BiSrSbO$_6$ in No. 149, (11$\bar{2}$0)-oriented surface, 10.9-Å-thick slab by PET-OMat-S (machine-learned potential) => surface energy per unit area 1.0 J/m²
Cu2As in P4/nmm, (001) surface, 17.8 Å film by PBE (remark: doubtful) => surface energy per unit area 0.6 J/m²